First-principles data

AgBaFTe (P4/nmm, No. 129), on the lattice of EuAgTeF by SOGGA => calculated energy band gap 1.39 eV
AgAl2Cu2Ni3 (Pmmm, No. 47) by AM05 => calculated energy band gap 0.00 eV
HfTiNi2Si2 (R3m), -1.5% biaxial strain in the (0001) plane, other dimensions held by LDA => calculated energy band gap 0.74 eV
MgY (Pm-3m), on the lattice of MgLa by GW (G0W0 from PBE) => calculated energy band gap 0.00 eV
Co2AuSn4 (R-3m) by PBEsol+DMFT => calculated energy band gap 0.00 eV
CCsFO3Sr (P-6m2, No. 187), -1% biaxial strain in the (11-20) plane by HSE => calculated energy band gap 6.04 eV
Hg2Pb3S2Te3 (Cm, No. 8), -0.8% uniaxial strain along [010] by GGA-PBEsol => calculated energy band gap 0.00 eV
Ni3AgCuGa3 (Pmm2), at 4 GPa by GGA-PBEsol => calculated energy band gap 0.00 eV
Al2NbO8Ta (Pnc2, No. 30), at 12 GPa by WC => calculated energy band gap 3.00 eV
BaCu2O2 (I41/amd, No. 141), +3% uniaxial strain along [001] by B3PW91 => calculated energy band gap 3.36 eV
chalcostibite CuS2Sb by M06-2X => calculated energy band gap 4.27 eV [expt.: band gap = 1.5 eV (direct, p-type)]
AlNTi3 (Pm-3m, No. 221), +3% biaxial strain in the (111) plane, other dimensions held by SCAN+rVV10 => calculated energy band gap 0.00 eV
GeMoO4 (P-421m, No. 113) by PBEsol+DMFT => calculated energy band gap 0.00 eV
HfZrO2Se2 (Pmm2) by WC => calculated energy band gap 0.65 eV
C4Ta3 (Immm, No. 71), on the lattice of Ta3B4 by r²SCAN+rVV10 => calculated energy band gap 0.00 eV
ordered AlSb0.5P0.5 (I-42d, No. 122) by HSE => calculated energy band gap 1.35 eV
Co8Ir (I4/mmm, No. 139), at 8 GPa by PBEsol+DMFT => calculated energy band gap 0.00 eV
BiLuO4 (I41/a, No. 88) by DSH+SOC => calculated energy band gap 3.41 eV
Bi2Cs4KRb (P-62m, No. 189) by HSE => calculated energy band gap 0.42 eV
BePb5S4Te2 (P3m1, No. 156) by HSEsol => calculated energy band gap 1.10 eV
2H-WTe2 (P63/mmc) by HSE03 => calculated energy band gap 1.11 eV [expt.: WTe2 (1T', 6-layer polytype): band gap = 0.06 eV (quantum spin Hall monolayer on bilayer graphene/6H-SiC, ARPES)]
AgAuIn2Ni2 (Amm2, No. 38) by BEEF-vdW => calculated energy band gap 0.00 eV
ordered TiSi1.25Ge0.75 (Cm, No. 8), on the lattice of Zr4Si5Ge3 by revTPSS => calculated energy band gap 0.00 eV
Hg2MgTe4Zn (I-42m, No. 121), +2% biaxial strain in the (001) plane by r²SCAN => calculated energy band gap 0.75 eV
BiSb2Sc3 (P63/mmc, No. 194) by HSE => calculated energy band gap 0.00 eV
CaCu2Sn2 (C2/m, No. 12) by HSEsol+SOC => calculated energy band gap 0.00 eV
HgKSbSr (P-43m, No. 215) by DD-r²SCANH => calculated energy band gap 1.53 eV
GaMn4Sn (Cmmm, No. 65) by PBEsol+DMFT => calculated energy band gap 0.00 eV
CaCoGe2Ni (I-4m2, No. 119), -2% biaxial strain in the (001) plane by HSEsol => calculated energy band gap 0.00 eV
Mg2O8Sb2Sr (R-3, No. 148) by r²SCAN0 => calculated energy band gap 4.83 eV
Ag2Li2S4Ti (I-42m, No. 121) by WC => calculated energy band gap 1.71 eV
IrRh7 (Fm-3m, No. 225) by r²SCAN => calculated energy band gap 0.00 eV